First-principles data

At the DFT-PBEsol level, YSc3InN5 (R3m) shows a hole conductivity effective mass (directional harmonic mean) of 0.396 m_0. According to DFT-PBE, GaAl2Sb2As (Imm2) has a hole conductivity effective mass (directional harmonic mean) of 0.103 m_0, a G_VRH of 31.71 GPa and a VRH Young's modulus of 79.09 GPa. According to DFT-PBE, K2PdC2 (P-3m1) (-2.25% biaxial strain in the (10-10) plane, other dimensions held) (remark: doubtful) has a hole conductivity effective mass (directional harmonic mean) of 0.672 m_0. According to PW91, wurtzite magnesia has a hole conductivity effective mass (directional harmonic mean) of 1.032 m_0. At the DFT-PBE level, Ba3B2As4 (P212121) (+2% (010) biaxial strain, out-of-plane dimension fixed) shows a hole conductivity effective mass (directional harmonic mean) of 1.526 m_0. According to DFT-r2SCAN, BaCaLaAsO6 (F-43m) (remark: doubtful) has a hole conductivity effective mass (directional harmonic mean) of 1.681 m_0. At the DFT (LDA) level, Sn2GeSiO8 (Cmm2) shows a hole conductivity effective mass (directional harmonic mean) of 1.426 m_0. At the DFT (LDA) level, CdTi2SnO6 (R3) shows a hole conductivity effective mass (directional harmonic mean) of 2.736 m_0. According to DFT-PBEsol, Mg4SSeTe2 (Cm) (remark: doubtful) has a hole conductivity effective mass (directional harmonic mean) of 0.424 m_0. According to DFT-r2SCAN, W2MoO9 (P-3m1) (ε_biax = -1.2% in the (11-20) plane) (remark: doubtful) has a hole conductivity effective mass (directional harmonic mean) of 1.679 m_0. At the rev-vdW-DF2 level, nickel dichloride (NiCl2) (R-3m) (fixed NiBr2 cell) (remark: doubtful) shows a hole conductivity effective mass (directional harmonic mean) of 1.514 m_0. At the DFT-PBE level, InGaAl3N5 (R3m) (ε_biax = -1% in the (0001) plane) shows a hole conductivity effective mass (directional harmonic mean) of 0.679 m_0, a total energy per atom referenced to zero strain of 3.071 meV/atom and an avg. in-plane stress (+ = tension) of -4.055 GPa. According to DFT-PBE, Sc2GaAlO6 (Cm) (at 2.5 GPa) (remark: doubtful) has a hole conductivity effective mass (directional harmonic mean) of 2.873 m_0. At the LAK level, CsBa2PI2 (P-6m2) (remark: doubtful) shows a hole conductivity effective mass (directional harmonic mean) of 3.350 m_0. At the AM05 level, Zr2PtNiSn2 (R3m) shows a hole conductivity effective mass (directional harmonic mean) of 0.585 m_0. According to WC, Y2InGaO6 (P-6m2) (uniaxially strained by +2% along [1-100]) has a hole conductivity effective mass (directional harmonic mean) of 1.118 m_0. According to PW91, zirconium orthosilicate (ZrSiO4) (P21) has a hole conductivity effective mass (directional harmonic mean) of 1.742 m_0. According to PBE+D3(BJ), CuAlBr4 (Cmmm) (remark: doubtful) has a hole conductivity effective mass (directional harmonic mean) of 1.361 m_0. At the optB86b-vdW level, BaSrZr2O6 (Amm2) (shear strain of +3% between the [010] and [001] directions) (remark: doubtful) shows a hole conductivity effective mass (directional harmonic mean) of 1.468 m_0. At the DFT-r2SCAN level, a two-dimensional structure of Pb2SSe (remark: doubtful) shows a hole conductivity effective mass (directional harmonic mean) of 0.186 m_0. According to optB86b-vdW+U, TaSbO5 (Cmcm) has a hole conductivity effective mass (directional harmonic mean) of 2.391 m_0. At the DFT-PBE level, sodium indate (NaInO2) (R-3m) (ε_biax = +2.4% in the (0001) plane) (remark: doubtful) shows a hole conductivity effective mass (directional harmonic mean) of 3.304 m_0. According to PBE+D3(BJ), Ga4P2AsSb (P-42m) has a hole conductivity effective mass (directional harmonic mean) of 0.084 m_0, a G_VRH of 41.64 GPa, a VRH Young's modulus of 103.3 GPa, a stiffness matrix element C11 of 104.4 GPa and a stiffness matrix element C12 of 46.73 GPa. According to DFT-PBE, HgZn3S4 (P3m1) has a hole conductivity effective mass (directional harmonic mean) of 0.404 m_0. At the DFT-PBE level, YScGaN3 (P3m1) (uniaxially strained by +2% along [11-20]) shows a hole conductivity effective mass (directional harmonic mean) of 0.635 m_0. At the GFN1-xTB (tight binding) level, GeSi2N4 (P21/m) (-3% biaxial strain in the (001) plane) shows a hole conductivity effective mass (directional harmonic mean) of 2.339 m_0, a total energy per atom referenced to zero strain of 20.76 meV/atom and an avg. in-plane stress (+ = tension) of -9.641 GPa. At the DFT-PBEsol level, K2SnGeCl6 (Pm) (ε_biax = -1.5% in the (100) plane) (remark: doubtful) shows a hole conductivity effective mass (directional harmonic mean) of 0.842 m_0. At the DFT-PBE level, AgAu3S2 (C2/m) (remark: doubtful: the gap is so narrow that the bands may be inverted) shows a hole conductivity effective mass (directional harmonic mean) of 1.690 m_0. According to PW91, a two-dimensional structure of InSbSeTe2 (remark: doubtful) has a hole conductivity effective mass (directional harmonic mean) of 0.396 m_0. According to DFT-PBEsol, a two-dimensional structure of tin(IV) selenide (SnSe2) (biaxial strain ε∥ = +1.5%) has a hole conductivity effective mass (directional harmonic mean) of 0.354 m_0, a total energy per atom referenced to zero strain of 4.185 meV/atom and an average in-plane stress (tensile positive) of 1.131 N/m. At the DFT-r2SCAN level, CdS (P63mc) shows a hole conductivity effective mass (directional harmonic mean) of 0.376 m_0. Experimentally, CdS (wurtzite, zincblende) has a hole mass of 0.8 m_e (300 K). According to GLLB-SC, a two-dimensional structure of InGaSSe (biaxial strain ε∥ = -1%) has a hole conductivity effective mass (directional harmonic mean) of 3.105 m_0.